{"compound": "GeH(SiH3)2-H cluster modelling SiGe, with its Ge-H bond oxidized by H2O2 + HCl in aqueous solution", "system": "one-step oxidation mechanism, with 3 additional explicit waters, etchant as a preformed complex at 1 M", "method": "ωB97M-V/SMD//B3LYP-D4", "remark": "this method missed its lab check; B3LYP-D4 and ωB97M-V disagree, so the saddle may be misplaced; ωB97M-V's barriers for Ge and SiGe are far above those from measured etch rates", "Gibbs free energy of activation ΔG‡ at 25 °C for the greatest climb from the reactants or any previously reached minimum [kJ/mol]": 129.6, "log10 of the reaction rate per bond in 1/s from the Eyring equation at 25 °C with the preassociated etchant complex at 1 M": -9.9}